| Formula | System | Functional | Remark | Result |
|---|---|---|---|---|
| Ni substituting for Ir at the Σ3 (111)[1-10] symmetric tilt grain boundary in CsCl-type IrAl | one solute atom per 0.62 nm² | RPBE | not checked against measurements; the fracture surfaces are metastable | Rice-Wang ΔW_sep per solute, most favorable free-surface site on either side of the fracture (< 0 embrittling) -0.72 eV |
| Cr at the Σ3 (112)[1-10] symmetric tilt grain boundary in bcc Mo | one solute atom per 0.73 nm² | RPBE | only its sign in r2SCAN was checked against measurements | Rice-Wang ΔW_sep per solute, most favorable free-surface site on either side of the fracture (< 0 embrittling) 0.02 eV |
| Au-doped Σ3 (111)[1-10] symmetric tilt grain boundary of fcc Cu | 0.66 nm² per solute atom | DFT-PBEsol | only its sign in r2SCAN was checked against measurements | Rice-Wang ΔW_sep per solute, most favorable free-surface site on either side of the fracture (< 0 embrittling) -0.58 eV |
| Mo at the Ir(111)/β-Si3N4(0001) coincidence interface | 1 solute per 1.60 nm², 25:3 surface unit cell match, twist angle 30°, Si3N4 strain 3.2% and 3.2% | RPBE | the same calculation in r2SCAN missed its lab check; an idealized interface, with no sites tried inside the Si3N4; the fracture surfaces are metastable | change in Griffith work of interfacial separation per solute atom (Rice-Wang, negative if embrittling), solute on the iridium fracture surface 0.03 eV |
| Ni solute atom in the Σ7 (321)/[-111] symmetric tilt GB in face-centred cubic Rh | 0.81 nm² per solute atom | DFT (r2SCAN) | only its sign was checked against measurements; the host has moments that may be an artifact | Rice-Wang ΔW_sep per solute, most favorable free-surface site on either side of the fracture (< 0 embrittling) -0.19 eV; ΔW_sep (solute at its lowest-energy fracture-surface site) -0.04 J m⁻² |
| Bi at the Cu(111)/3C-SiC(111) coincidence interface with Si-terminated SiC | 1 solute per 0.72 nm², 13:9 surface unit cell match, twist angle 13.9°, SiC strain -1.4% and -1.4% | DFT (r2SCAN) | this method missed its lab check; an idealized interface, with no sites tried inside the SiC; the conductor would break within itself first; includes a transfer of charge that parted faces wouldn't have | change in ideal work of separation per segregant atom, Rice-Wang thermodynamic model, segregant on the SiC fracture surface (negative if embrittling) -3.46 eV; change in ideal work of separation per unit area on solute segregation, solute remaining on the SiC surface -0.77 J m⁻² |
| As segregated to the coincidence interface between Mo(001) and TiN(001) | 1 solute per 0.79 nm², 8:9 surface unit cell match, twist angle 45°, TiN strain -0.7% and -0.7% | RPBE | the same calculation in r2SCAN missed its lab check; an idealized interface, with no sites tried inside the TiN | change in ideal work of separation per segregant atom, Rice-Wang thermodynamic model, segregant on the TiN fracture surface (negative if embrittling) 1.70 eV |
| Ag at the Σ13 (31-40)[0001] STGB in hcp Ru | 0.83 nm² per solute atom | RPBE | only its sign in r2SCAN was checked against measurements; the host has moments that may be an artifact | Rice-Wang ΔW_sep per solute, most favorable free-surface site on either side of the fracture (< 0 embrittling) -1.34 eV |
| Ru-for-Al substitution at the coincidence-site-lattice interface of NiAl(110) with O-terminated α-quartz SiO2(0001) | 1 solute per 1.74 nm², 15:8 surface unit cell match, twist angle 30°, SiO2 strain 2.9% and 0.8% | DFT-PBEsol | the same calculation in r2SCAN missed its lab check; an idealized interface, with no sites tried inside the SiO2; the partner has distorted; the conductor would break within itself first; the fracture surfaces are metastable; the bare oxygen-rich face may have a lower form | change in ideal work of separation per segregant atom, Rice-Wang thermodynamic model, segregant on the NiAl fracture surface (negative if embrittling) -1.03 eV |
| Ru substituting for Al at the NiAl(110)/Si-terminated 3C-SiC(111) coincidence interface | 1 solute per 1.16 nm², 10:14 surface unit cell match, twist angle 10.9°, SiC strain 1.4% and -0.6% | DFT (r2SCAN) | this method missed its lab check; an idealized interface, with no sites tried inside the SiC | change in ideal work of separation per segregant atom, Rice-Wang thermodynamic model, segregant on the NiAl fracture surface (negative if embrittling) 0.64 eV; change in ideal work of separation per unit area on solute segregation, solute remaining on the NiAl surface 0.09 J m⁻² |
| P substituting for Si at the coincidence interface of tetragonal MoSi2(110) with β-Si3N4(0001) | one solute atom per 0.53 nm², matched at 3:1 surface cells, rotated by 29.9°, Si3N4 strained by 3.1% and 2.8% | DFT-PBEsol | the same calculation in r2SCAN missed its lab check; an idealized interface, with no sites tried inside the Si3N4; the fracture surfaces are metastable | change in ideal work of separation per segregant atom, Rice-Wang thermodynamic model, segregant on the MoSi2 fracture surface (negative if embrittling) 0.29 eV |
| O at the Mo(110)/β-Si3N4(0001) coincidence interface | 1 solute per 1.05 nm², 15:2 surface unit cell match, twist angle 19.5°, Si3N4 strain 3.6% and 1.5% | DFT (r2SCAN) | this method missed its lab check; an idealized interface, with no sites tried inside the Si3N4; a lower structure may exist; the fracture surfaces are metastable; the parted face has a broken bond, near which the guest sits; includes a transfer of charge that parted faces wouldn't have | change in ideal work of separation per segregant atom, Rice-Wang thermodynamic model, segregant on the Si3N4 fracture surface (negative if embrittling) 1.21 eV; change in ideal work of separation per unit area on solute segregation, solute remaining on the Si3N4 surface 0.18 J m⁻² |
| interstitial C at the coincidence interface of Si-terminated CoSi2(111) with N-terminated wurtzite AlN(000-1) | 1 solute per 1.10 nm², 9:13 surface unit cell match, twist angle 13.9°, AlN strain 0.7% and 0.7% | RPBE | the same calculation in r2SCAN missed its lab check; an idealized interface, with no sites tried inside the AlN; it's nearly two separate defects in one place; on the faces it's nearly two separate defects; the conductor would break within itself first; includes a transfer of charge that parted faces wouldn't have | change in ideal work of separation per segregant atom, Rice-Wang thermodynamic model, segregant on the AlN fracture surface (negative if embrittling) -1.93 eV |
| B segregated at the Σ9 (221)[1-10] symmetric tilt grain boundary in bcc W | 0.90 nm² per solute atom | RPBE | only its sign in r2SCAN was checked against measurements | Rice-Wang strengthening energy per solute atom (positive = strengthening, negative = embrittling), solute left at its as-cleaved site 1.94 eV |
| interfacial Al at coincident Ir(111)/Ti(0001) | 1.02 nm² of interface per solute atom, supercell with 16:13 surface cells, rotation angle 13.9°, in-plane strains in Ti of 2.7% and 2.7% | RPBE | the same calculation in r2SCAN missed its lab check; an idealized interface, with no sites tried inside the Ti; the interface's composition is only metastable; a lower structure may exist; the conductor would break within itself first | change in Griffith work of interfacial separation per solute atom (Rice-Wang, negative if embrittling), solute on the titanium fracture surface 1.64 eV |
| Ti at the coincidence-site interface formed by Cu(111) and wurtzite-type AlN(0001) with Al termination | 1 solute per 0.72 nm², 13:9 surface unit cell match, twist angle 13.9°, AlN strain -2.2% and -2.2% | RPBE | the same calculation in r2SCAN missed its lab check; an idealized interface, with no sites tried inside the AlN; the conductor would break within itself first | change in Griffith work of interfacial separation per solute atom (Rice-Wang, negative if embrittling), solute on the copper fracture surface 0.10 eV |